Computed values

Q: What does LDA on r2SCAN+rVV10 geometries give for a free-standing (001) film of 6 cation layers cut from monoclinic (P21/c) ZrO2 (2×1 cell, bare, doped with 2 Lu for Zr and 1 O vacancy per 54 Å² cell, dopants in the second cation layer) (remark: the same calculation in r2SCAN+rVV10 missed its lab check; includes a move of the O vacancy to the surface; the doped film is only metastable with the dopants in the middle)?
A: The segregation energy from the film's middle (negative if favorable) is -0.372 eV per Lu.

Task: estimate the LDA on r2SCAN+rVV10 geometries result for a free-standing rutile (P42/mnm) TiO₂(110) slab with 6 cation layers (2×1, bare, 2 Lu for Ti and 1 O vacancy per cell (38 Å²), dopants in the cation layer just beneath the outermost one) (remark: the same calculation in r2SCAN+rVV10 missed its lab check).
Answer: segregation energy from the film's middle (negative if favorable) -0.376 eV per Lu